We ran N12 on a ReUB₄(010) slab (Cmmm, No. 65) (film thickness 13.9 Å) and found that its work function is 2.84 eV.

When an Au₄Pd₂Ca(101) slab (I4/mmm, No. 139) (film thickness 4.2 Å) is calculated with PBEsol, the work function is 5.14 eV.

When a film with its surfaces parallel to the (001) planes of ZrMg (slab thickness ca. 10 Å, Miller indices {100} referred to the underlying cubic lattice) is calculated with LDA, the work function is 3.73 eV.

When an Al₁₂Ni(001) slab (Im3̄, No. 204) (film thickness 11.2 Å) is calculated with r2SCAN, the work function is 4.13 eV.

We ran r²SCAN+SOC on an ordered LaCuGe₀.₅Sn₀.₅(112̄0) slab (P6̄m2, No. 187) (film thickness 8.8 Å) and found that its work function is 3.49 eV.

We ran r2SCAN on a ZnLaAs₂(100) slab (P4/nmm, No. 129) (film thickness 4.1 Å) and found that its work function is 4.41 eV.

We ran r2SCAN on a Co₄NbTi₅(110) slab (P4/mmm, No. 123) (film thickness 4.2 Å) (remark: doubtful) and found that its work function is 4.11 eV.

When an AlGa₃La(100) slab (I4mm, No. 107) (film thickness 9.0 Å) is calculated with r²SCAN+SOC, the work function is 3.86 eV.

When an arsenic-on-sulfur substitution (site 1 of 5) in a sheet of Mo₂TiS₅Se (1 out of 15) is calculated with PBEsol (remark: doubtful), the work function is 5.86 eV.

We ran PBEsol on an AgSrO₂(110) slab (C2/m, No. 12) (film thickness 8.6 Å) and found that its work function is 5.71 eV.

We ran PBEsol on the (110) surface of ScCu2Al (Fm-3m) (8.7 Å film) and found that its work function is 3.93 eV.

We ran LDA on an Al₄Ni₂RhIr(110) slab (P4/mmm, No. 123) (film thickness 8.3 Å) and found that its work function is 4.91 eV.

When the (100) surface of Hf2WGa2 (P4/mbm) (13.8 Å film) is calculated with r2SCAN, the work function is 4.17 eV.

We ran r²SCAN+rVV10 on the (101̄0) surface of kotulskite (palladium monotelluride) (P6₃/mmc, No. 194) (film thickness 10.8 Å) and found that its work function is 4.94 eV.

When an Al₃Ga₂Zn₂(100) slab (C2/m, No. 12) (film thickness 5.7 Å) is calculated with HSE03, the work function is 4.36 eV.

We ran r²SCAN+rVV10 on a CoZrSi(100) slab (Pnma, No. 62) (film thickness 12.8 Å) and found that its work function is 4.85 eV.

When the (100) surface of LaScRhSi2 (I-4m2) (6.2 Å film) is calculated with r2SCAN, the work function is 3.61 eV.

We ran PBEsol on a Pd₃S₂(101̄1) slab (R32, No. 155) (film thickness 8.7 Å) and found that its work function is 4.86 eV.

When a NbTa₂Sc₃C₆(010) slab (C2/m, No. 12) (film thickness 14.3 Å) is calculated with HSE06, the work function is 3.85 eV.

We ran HISS+SOC on a NiHfGe₂(100) slab (P4/nmm, No. 129) (film thickness 3.8 Å) and found that its work function is 4.66 eV.

When a Pt₅TiMg₄(110) slab (P4/mmm, No. 123) (film thickness 8.3 Å) is calculated with r2SCAN, the work function is 4.20 eV.

When a Sn₄Ti₇(101̄1) slab (R3̄m, No. 166) (film thickness 9.5 Å) is calculated with PBEsol, the work function is 3.84 eV.

When an Y₂Ba₂Ge₂O(100) slab (I4/mmm, No. 139) (film thickness 7.0 Å) is calculated with r2SCAN, the work function is 2.92 eV.

We ran HSE06 on the (10-10) surface of IrPd2Te6 (P-31m) (12.3 Å film) and found that its work function is 4.87 eV.